Simulation summary

- Co3Al (space group P-3m1), -2% uniaxial strain along [11-20]: EAM (force field) E(ε) − E(0) 0.830 meV per atom, σ_uniaxial (tensile > 0) -1.530 GPa
- Ag2BiPO6 (space group R3), -1.2% uniaxial strain along [0001]: LDA E(ε) − E(0) 0.226 meV per atom, σ_uniaxial (tensile > 0) -0.208 GPa
- Y2C2IBr, freestanding sheet, +2% uniaxial strain along a shortest lattice vector: CHGNet 0.3.0 (machine-learned potential) E(ε) − E(0) 0.645 meV per atom, 2D uniaxial stress σ (positive in tension) 0.439 N/m
- La2ScAlO6 (space group R-3), -0.5% uniaxial strain along [1-100]: PBE E(ε) − E(0) -0.589 meV per atom, σ_uniaxial (tensile > 0) -0.153 GPa
- Co5Pd3 (space group C2/m), -4.5% uniaxial strain along [010], other dimensions held: PET-OMat-S (machine-learned potential) E(ε) − E(0) 28.17 meV per atom, σ_uniaxial (tensile > 0) -16.91 GPa
- TaW6 (space group I4/mmm), -1.5% biaxial strain in the (001) plane: EAM (force field) E(ε) − E(0) 11.37 meV per atom, average in-plane stress (tensile positive) -7.558 GPa
- CaIn2Si2 (space group P4mm), +1% biaxial strain in the (001) plane: PBEsol E(ε) − E(0) 1.404 meV per atom, average in-plane stress (tensile positive) 0.979 GPa
- CsTlCl3 (space group Fm-3m), +2% uniaxial strain along [111], other dimensions held: PET-OMAD-S (machine-learned potential) E(ε) − E(0) 0.787 meV per atom, σ_uniaxial (tensile > 0) 0.311 GPa